HSE06 (partly with r²SCAN force constants) + T-matrix and Boltzmann transport gives the arsenic interstitial in monoclinic hafnia (space group P2₁/c, No. 14) (defects of charge +3 at 1 × 10²⁰ cm⁻³, no scattering by free electrons or holes) (remark: the same calculation in r2SCAN missed its lab check on dopants that give free carriers; the defect's scattering is probably a little low; the host's anharmonic force constants fit less well than usual) a defect contribution to the mean phonon scattering rate at 1.5 THz of 7.3 ns⁻¹, a defect contribution to the mean phonon scattering rate at 2 THz of 31 ns⁻¹, a defect contribution to the mean phonon scattering rate at 3 THz of 130 ns⁻¹, a defect contribution to the mean phonon scattering rate at 4 THz of 150 ns⁻¹, a defect contribution to the mean phonon scattering rate at 6 THz of 170 ns⁻¹ and a defect contribution to the mean phonon scattering rate at 8 THz of 190 ns⁻¹. r²SCAN + T-matrix and Boltzmann transport gives interstitial Cr in zinc-blende GeSi (space group F-43m) (ordered model, charge +1, 5 unpaired electrons, no free-carrier scattering, 1e20 defects/cm³) (remark: this method missed its lab check on dopants that give free carriers; leaves out scattering by the defect's spin or reorientation; the real, disordered material conducts heat much less well) a defect contribution to the mean phonon scattering rate at 0.5 THz of 0.0080 ns⁻¹, a defect contribution to the mean phonon scattering rate at 1 THz of 0.17 ns⁻¹, a defect contribution to the mean phonon scattering rate at 1.5 THz of 1.5 ns⁻¹, a defect contribution to the mean phonon scattering rate at 2 THz of 13 ns⁻¹, a defect contribution to the mean phonon scattering rate at 3 THz of 53 ns⁻¹ and a defect contribution to the mean phonon scattering rate at 4 THz of 42 ns⁻¹. HSE06 (partly with r²SCAN force constants) + T-matrix and Boltzmann transport predicts that the arsenic interstitial in c-boron phosphide (defects of charge +1 at 1 × 10²⁰ cm⁻³, no scattering by free electrons or holes) (remark: the same calculation in r2SCAN missed its lab check on dopants that give free carriers; from a small supercell, whose images affect the defect strongly) has a defect contribution to the mean phonon scattering rate at 1.5 THz of 0.58 ns⁻¹, a defect contribution to the mean phonon scattering rate at 2 THz of 2.7 ns⁻¹, a defect contribution to the mean phonon scattering rate at 3 THz of 240 ns⁻¹, a defect contribution to the mean phonon scattering rate at 4 THz of 240 ns⁻¹, a defect contribution to the mean phonon scattering rate at 6 THz of 150 ns⁻¹ and a defect contribution to the mean phonon scattering rate at 8 THz of 140 ns⁻¹. HSE06 (partly with r²SCAN force constants) + T-matrix and Boltzmann transport gives a sulfur-on-oxygen substitution in corundum-type gallium(III) oxide (1 × 10²⁰ neutral defects per cubic centimeter) (remark: the same calculation in r2SCAN missed its lab check) a defect contribution to the mean phonon scattering rate at 1.5 THz of 1.4 ns⁻¹, a defect contribution to the mean phonon scattering rate at 2 THz of 5.8 ns⁻¹, a defect contribution to the mean phonon scattering rate at 3 THz of 110 ns⁻¹, a defect contribution to the mean phonon scattering rate at 4 THz of 89 ns⁻¹, a defect contribution to the mean phonon scattering rate at 6 THz of 80 ns⁻¹ and a defect contribution to the mean phonon scattering rate at 8 THz of 130 ns⁻¹. r²SCAN + T-matrix and Boltzmann transport gives the arsenic interstitial in wurtzite beryllium oxide (space group P6₃mc, No. 186) (defects of charge +3 at 1 × 10²⁰ cm⁻³, no scattering by free electrons or holes) (remark: this method missed its lab check on dopants that give free carriers; the defect's scattering is probably a little low) a defect contribution to the mean phonon scattering rate at 3 THz of 17 ns⁻¹, a defect contribution to the mean phonon scattering rate at 4 THz of 290 ns⁻¹, a defect contribution to the mean phonon scattering rate at 6 THz of 190 ns⁻¹, a defect contribution to the mean phonon scattering rate at 8 THz of 260 ns⁻¹, a defect contribution to the mean phonon scattering rate at 12 THz of 270 ns⁻¹ and a defect contribution to the mean phonon scattering rate at 16 THz of 310 ns⁻¹. PBEsol (partly with r²SCAN force constants) + T-matrix and Boltzmann transport gives Li on In's site in bixbyite In2O3 (space group Ia-3) (C2-symmetric In site, charge +1, 1 unpaired electron, no free-carrier scattering, 1e20 defects/cm³) (remark: the same calculation in r2SCAN missed its lab check on dopants that give free carriers; the defect's scattering is probably a little low; leaves out scattering by the defect's spin or reorientation) a defect contribution to the mean phonon scattering rate at 0.5 THz of 0.33 ns⁻¹, a defect contribution to the mean phonon scattering rate at 1 THz of 6.1 ns⁻¹, a defect contribution to the mean phonon scattering rate at 1.5 THz of 42 ns⁻¹, a defect contribution to the mean phonon scattering rate at 2 THz of 82 ns⁻¹, a defect contribution to the mean phonon scattering rate at 3 THz of 100 ns⁻¹ and a defect contribution to the mean phonon scattering rate at 4 THz of 120 ns⁻¹.